Calculated properties

crystal & system & functional & remark & vibrational frequency in the harmonic approximation [cm⁻¹] & harmonic wavenumber after deuteration (H → D) [cm⁻¹] \\
\hline
α-cristobalite SiO2(101) with 4.9 single silanols per nm² & band of the antisymmetric Hf-O stretch of OH bonded to Hf (one mode per cell) at the reacting site before the step Hf-O-H* + Ti(OMe)4 → Hf-O-Ti(OMe)3* + MeOH (earlier: HfCl4 binds at O-H and loses Cl as HCl, then H2O replaces the grafted group's Cl with OH, releasing HCl (three times)), 1.6 nm² cell & r²SCAN+rVV10 & such values missed their lab check in r2SCAN+rVV10; less sure, as it couples to atoms that were held & 552 & 535 \\